First-principles data

Mg replacing Pb in galena (lead sulphide) (No. 225) (on 1 of 16 sublattice sites) was studied in hybrid DFT (HSE06), where its substitution energy equals -1.41 eV. Within hybrid DFT (HSE06), the (010) surface plane of dichromium boride (No. 70) (3.6 Å thin film) (remark: doubtful: it includes the strain energy of another functional's geometry) is found to have a surface energy of 3.59 J/m2.